Calculated properties

At the DD-RSH-CAM level, GeTeH2 in Cm shows a calculated smallest valence-to-conduction band gap at the same k-point of 3.005 eV.
At the r2SCANh+SOC level, In2SnI4 in C2/m (at 0.5 GPa) shows a calculated smallest valence-to-conduction band gap at the same k-point of 1.486 eV.